DFT results

Mg2InSb2 (P-3m1), interstitial H by DFT (r2SCAN) (remark: in a cell of 15 atoms) → binding energy (BE) of one additional H atom -0.68 eV, volume occupied by a single inserted H atom 18.2 Å3